Calculated properties

Cu<sub>5</sub>O<sub>2</sub>(SeO<sub>3</sub>)<sub>2</sub>Cl<sub>2</sub> (space group P2<sub>1</sub>/c, #14) by r2SCAN+U → mean-field estimate of the ordering temperature 96 K, Curie–Weiss temperature -3.4 K, magnon band width 81 meV, maximum magnon velocity v<sub>max</sub> 8.6 km s⁻¹